DFT results

[r2SCAN] Ge-I, substitutional Re (Re(Ge)), q = -1: Re displacement from the ideal lattice site = 0.00 Å
[r2SCAN] zinc-blende InP, Re-for-In substitution (Re(In)), zero net charge: Re displacement from the ideal lattice site = 0.00 Å